Compound & Symmetry & Functional & Volume per atom [A^3/atom] \\
\hline
AuLiF$_2$ & R-3m, rhombohedral & GGA-PBEsol & 11.8 \\